Simulation summary

c-indium oxide, In-site Ir (Ir_{In}), charge +2, spin 1, on the In site with 6 O at a mean 2.18 Å, about Ci symmetry, nucleus: In with 6 O at 2.10 to 2.41 Å, 3.39 Å from the atom with the most spin, mean of 2 alike
functional: DD-PBE0 on HSE06 geometries
remark: the isotropic part lacks core polarization
isotropic ¹¹⁵In hyperfine coupling a: 38.1 MHz
axial ¹¹⁵In hyperfine coupling b (A∥ = a + 2b): 4.14 MHz